Simulation summary

Calculations on iridium in Fm$\bar{3}$m, cubic (isotropic in-plane tensile strain, (100) orientation, out-of-plane lattice spacing optimized) with r2SCAN (remark: past the first instability in r2SCAN) yield a length of the most stretched Ir–Ir bond at 14% biaxial strain of 3.098 Å.